Computed values

C14 ZrMn2 in P63/mmc / r2SCAN meta-GGA / DOS near E_F (about ±0.4 eV) 0.864 states/eV per atom / spin polarisation near the Fermi level 16.15 % / largest atomic spin magnetic moment 2.273 μB
MoNbTi2O8 in C2/m, -3% biaxial strain in the (010) plane / DFT (PBE) / DOS near E_F (about ±0.4 eV) 0.391 states/eV per atom / spin polarisation near the Fermi level 27.74 % / largest atomic spin magnetic moment 1.460 μB
LiNa5Se6 in P-62m, at 1.5 GPa / optB86b-vdW (remark: doubtful: the k-mesh, or the interpolation on it, may be too coarse) / DOS near E_F (about ±0.4 eV) 0.280 states/eV per atom
Ba2Mn2OSb2 in P63/mmc, +1% biaxial strain in the (0001) plane / DFT (PBEsol) / DOS near E_F (about ±0.4 eV) 0.472 states/eV per atom / spin polarisation near the Fermi level -44.19 % / largest atomic spin magnetic moment 4.065 μB / E_strained − E_unstrained 1.529 meV/atom / mean in-plane stress (negative in compression) 1.007 GPa